{"compound": "6H-SiC", "space_group": "P63mc", "system": "started as P63mc (form 2)", "method": "PET-OMat-S (machine-learned potential)", "energy per atom referenced to form 1 in space group P63mc [meV/atom]": -1.70}
{"compound": "2H-zinc sulphide", "system": "started as wurtzite", "method": "GGA-PBE", "remark": "doubtful: it includes the strain energy of another functional's geometry", "energy per atom referenced to form 1 in space group P63mc [meV/atom]": 2.41}